Calculated properties

crystal  space group  method  result
BiNi2Te3  C2/m  r²SCAN+rVV10  interband ε2 (0.5 eV) 76; interband ε2 (0.75 eV) 50; interband ε2 (1 eV) 40; interband ε2 (1.25 eV) 32; interband ε2 (1.5 eV) 29; interband ε2 (2 eV) 22
MgZrPt4Zn2  P4/mmm  r2SCAN  interband ε2 (0.5 eV) 46; interband ε2 (0.75 eV) 44; interband ε2 (1 eV) 23; interband ε2 (1.25 eV) 20; interband ε2 (1.5 eV) 22; interband ε2 (2 eV) 16
La3Rh2Cu2Si4  Immm  r2SCAN  interband ε2 (3 eV) 11; interband ε2 (5 eV) 8.3
Pd7InSb2P2  I4/mmm  r2SCAN  interband ε2 (3 eV) 9.1; interband ε2 (5 eV) 4.9
Ta4W3  Cm  r2SCAN  interband ε2 (3 eV) 18; interband ε2 (5 eV) 17
La4RuIn12  Im-3m  r2SCAN  interband ε2 (3 eV) 11; interband ε2 (5 eV) 8.5
ordered SrIn0.5Al0.5  P4/mmm  r2SCAN  interband ε2 (0.5 eV) 16; interband ε2 (0.75 eV) 14; interband ε2 (1 eV) 13; interband ε2 (1.25 eV) 16; interband ε2 (1.5 eV) 18; interband ε2 (2 eV) 12
SrAu2GaSn  I-4m2  r2SCAN  interband ε2 (0.5 eV) 56; interband ε2 (0.75 eV) 30; interband ε2 (1 eV) 22; interband ε2 (1.25 eV) 27; interband ε2 (1.5 eV) 27; interband ε2 (2 eV) 12
AgS  Cmcm  r2SCAN  interband ε2 (3 eV) 3.5; interband ε2 (5 eV) 4.2
HfOs  Pm-3m  r2SCAN  interband ε2 (3 eV) 26; interband ε2 (5 eV) 14
CaLa3Pd12  P4/mmm  r2SCAN  interband ε2 (0.5 eV) 12; interband ε2 (0.75 eV) 3.6; interband ε2 (1 eV) 2.1; interband ε2 (1.25 eV) 2.5; interband ε2 (1.5 eV) 5.6; interband ε2 (2 eV) 17
Mg2RhZn6  P-3m1  r2SCAN  interband ε2 (0.5 eV) 102; interband ε2 (0.75 eV) 85; interband ε2 (1 eV) 56; interband ε2 (1.25 eV) 38; interband ε2 (1.5 eV) 28; interband ε2 (2 eV) 17
GeAs  R-3m  r²SCAN+rVV10  interband ε2 (0.5 eV) 0.01; interband ε2 (0.75 eV) 0.06; interband ε2 (1 eV) 0.18; interband ε2 (1.25 eV) 0.47; interband ε2 (1.5 eV) 0.66; interband ε2 (2 eV) 5.6
Ti5AlSb3  P63/mcm  r2SCAN  interband ε2 (3 eV) 12; interband ε2 (5 eV) 12
ScPt8  I4/mmm  r2SCAN  interband ε2 (0.5 eV) 107; interband ε2 (0.75 eV) 74; interband ε2 (1 eV) 49; interband ε2 (1.25 eV) 37; interband ε2 (1.5 eV) 28; interband ε2 (2 eV) 21
TaCoIr2  P4/mmm  r2SCAN  interband ε2 (3 eV) 35; interband ε2 (5 eV) 11